compound  space group  system  method  remark  result  measured
hexagonal In3Al2F9 (indium aluminum fluoride)  P6_3/m  -  r²SCAN+rVV10  -  enthalpy of formation -2.95 eV/atom  -
TiAl2Ge  Pmma  -  r²SCAN  -  net magnetic moment μ 0.00 Bohr magnetons per atom  -
GeTe  R-3m  -  r²SCAN+rVV10  -  crystal density 5.82 g/cm^3; signed distance to the hull of all other phases (positive above) -39 meV atom⁻¹; energy of cohesion 3.34 eV/atom; N(EF) 0.06 per eV per atom  GeTe (R3m): cohesive energy 589 kJ/mol (heats of formation); GeTe (rhombohedral, low-temperature, R3m): density 6.29 g/cm³ (x-ray density)
tetragonal Re7OsAl8Si8 (rhenium osmium aluminum silicide)  I4mm  -  r²SCAN  -  G-modulus 167 GPa; Young's modulus of elasticity 402 GPa  -
trigonal Ba3Ir2O9 (barium iridium oxide)  P-3m1  -  r²SCAN  -  bulk modulus 89 GPa  -
orthorhombic K2In(HF2)S2  C222_1  (100) slab  r²SCAN+rVV10  -  surface energy 0.48 J/m2  -
cubic Lu2Sn2O7 (lutetium tin oxide)  Fd-3m  -  r²SCAN+U  -  bulk modulus 192 GPa  -
rhombohedral Ti4C3Se  R-3m  -  r²SCAN  -  crystal density 5.37 g/cm^3; signed distance to the hull of all other phases (positive above) 61 meV atom⁻¹; energy of cohesion 6.55 eV/atom; N(EF) 0.33 per eV per atom  -
Ti2TaNbC4  P63mc  (10-11) surface  r²SCAN  -  surface energy 2.53 J/m2  -
Pb12Ti11TcO35F  P4mm  -  r²SCAN  -  crystal density 7.62 g/cm^3; signed distance to the hull of all other phases (positive above) 21 meV atom⁻¹; energy of cohesion 5.66 eV/atom; N(EF) 0.00 per eV per atom  -
monoclinic LiBa24Sb6I29  Cm  -  HSEsol  -  cell volume per atom 49.4 A^3/atom  -
SrCu2ThS4  P2/m  -  r²SCAN  -  G-modulus 25 GPa; Young's modulus of elasticity 65 GPa  -
MgCoGa2  I4/mmm  (310) surface  r²SCAN  perhaps lowered by a distortion  surface energy 0.57 J/m2  -
In2AlSb3  I-4m2  -  r²SCAN+rVV10  -  calculated lowest direct bandgap 0.69 eV  -
monoclinic V12O19 (vanadium oxide)  P2  -  r²SCAN  -  enthalpy of formation -2.56 eV/atom  -
tetragonal Ba2Ag6As5 (barium silver arsenide)  I4/mmm  -  r²SCAN  -  crystal density 7.28 g/cm^3; signed distance to the hull of all other phases (positive above) 36 meV atom⁻¹; energy of cohesion 3.18 eV/atom; N(EF) 0.21 per eV per atom  -
C32H34BO4N  P1  -  r²SCAN+D4  -  bulk modulus 8 GPa  -
hexagonal W5MnC6 (tungsten manganese carbide)  P-62m  -  r²SCAN  -  net magnetic moment μ 0.00 Bohr magnetons per atom  -
tetragonal AcCuSb2 (actinium copper antimonide)  I4/mmm  (103) slab  r²SCAN+rVV10  -  WF 3.49 eV  -
Y7NbSn16  P-1  -  r²SCAN  -  enthalpy of formation -0.55 eV/atom  -
monoclinic Pd2GeSi  P2_1/m  -  r²SCAN  -  net magnetic moment μ 0.00 Bohr magnetons per atom  -
orthorhombic Pd5Tl3 intermetallic  Pmma  -  r²SCAN  -  enthalpy of formation -0.25 eV/atom  -
trigonal CdSb2O6  P321  -  r²SCAN  -  enthalpy of formation -1.54 eV/atom  -
trigonal Ti7SnB12Sb  P3m1  -  r²SCAN  -  calculated VBM–CBM gap 0.00 eV  -